Simulation summary

optB88-vdW//rev-vdW-DF2 gives Ti(N(CH3)2)2Cl2 adsorbed on Al-terminated Al3Ti(110) precovered with 2.9 CH3CH(CH2)CH3 per nm² (1.4 nm² surface supercell) (remark: the search may have missed a lower arrangement of the layer; a rough estimate, and no saddle; the path's top lies elsewhere) an energy to press the molecule through the layer, relative to the gas of 0.01 eV.

RPBE//rev-vdW-DF2 predicts that Al(CH3CH(CH2)CH3)3 adsorbed on Al-terminated θ-CuAl2(001) precovered with 7.1 Cl per nm² (1.83 nm² surface supercell) (remark: a rough estimate, and no saddle; the path's top lies elsewhere) has an energy to press the molecule through the layer, relative to the gas of 3.55 eV.

rev-vdW-DF2 gives Ti(CH3)Cl3 on the Si-terminated TiSi2(111) slab (Strukturbericht C54, initial I adatom density 5.9 per nm²) (1.36 nm² surface supercell) (remark: the layer has a lower arrangement that the search missed; a rough estimate, and no saddle; the path's top lies elsewhere) an energy to press the molecule through the layer, relative to the gas of 0.65 eV.